| compound | symmetry | case | theory | calculated largest eigenvalue gap in the neighborhood of the Fermi level [eV] | calculated HOMO-LUMO energy gap ΔEHL [eV] |
|---|---|---|---|---|---|
| cesium tetrachloroplatinate (Cs2PtCl4) | P4/mmm, no. 123 | - | DD-RSH-CAM | 6.587 | 6.587 |
| mullite-type Bi2Al4O9 | - | Sb substitutional on Bi, 1 in every 4 substituted | HSE06 | 4.014 | 4.014 |